Simulation summary

Q: What does DFT-r2SCAN give for trigonal PbTiTeO6 [P312]?
A: The D_calc is 6.27 g/cm^3, the energy relative to the most stable decomposition products is -23 meV/atom and the E_coh per atom is 4.91 eV atom⁻¹.

Q: What does DFT-HSE06 give for Rb2LiAlF6 [P4/mmm]?
A: The computed direct band gap is 9.32 eV.